{"formula": "hexagonal Ru (elemental ruthenium)", "sg": "P63/mmc", "case": "(0001) cleavage through a layer of interstitial C, carbon sheet concentration 3.95/nm², equivalent to 1 in every 4 primitive planar cells, neutral supercell, split at an interlayer distance of 2.13 Å", "xc": "r2SCAN", "unrelaxed separation energy at an opening displacement of 2.2 Å [J m-2]": 5.102, "unrelaxed W_sep at large separation [J m-2]": 5.427}
{"formula": "cubic Al (aluminium)", "sg": "Fm-3m", "case": "(111) cleavage with Ga replacing Al atoms at the fracture plane, gallium sheet concentration 3.63/nm², equivalent to 1 in every 4 primitive planar cells, neutral supercell, split at an interlayer distance of 2.30 Å", "xc": "r2SCAN", "unrelaxed separation energy at an opening displacement of 0.25 Å [J m-2]": 0.158, "unrelaxed separation energy at an opening displacement of 0.45 Å [J m-2]": 0.391, "unrelaxed separation energy at an opening displacement of 0.65 Å [J m-2]": 0.633, "unrelaxed separation energy at an opening displacement of 0.9 Å [J m-2]": 0.895, "unrelaxed separation energy at an opening displacement of 1.4 Å [J m-2]": 1.262, "unrelaxed separation energy at an opening displacement of 2.2 Å [J m-2]": 1.550}